Computed values

Q: What does DFT-PBEsol give for AgInC₄N₄ (P-43m) (remark: without LO-TO splitting)?
A: The top zone-centre optical mode is 2227 cm-1.

Task: estimate the MEAM (force field) result for CoPt₃ (C2/m) (ε_biax = +1.2% in the (001) plane) (remark: without LO-TO splitting).
Answer: top zone-centre optical mode 196 cm-1